Compound, Space group, System, Functional, Remark, Result
SmBiO4, C2/c, -, r2SCAN, without LO-TO splitting, highest Γ-point phonon frequency 637 cm⁻¹
ScHf5N4, No. 12, -, r2SCAN, -, shear modulus 119 GPa; E 298 GPa
Tb3Si2S8I, No. 15, (20-1) surface, r2SCAN, 4f levels left out, IP 6.71 eV
ScBC, No. 194, -, r2SCAN, -, "E_surf for the lowest-energy termination of the most easily formed face 1.79 J/m²; Φ (lowest-energy face, lowest-energy termination) 5.38 eV"